1. triclinic KScTeSe (P1, #1): DFT-r2SCAN (remark: doubtful) CBM effective mass 0.72 m0